Calculated properties

Q: What does r2SCAN give for the S_Ni substitutional defect at the (111) twin boundary of MnP-type NiSi (2.63 solute atoms per nm²)?
A: The minimum S–Ni separation is 2.23 Å, the minimum S–Si separation is 2.26 Å, the Bader charge qB of the S impurity is -1.19 e and the segregation-induced normal expansion of the grain boundary, relative to the undecorated boundary is 0.29 Å.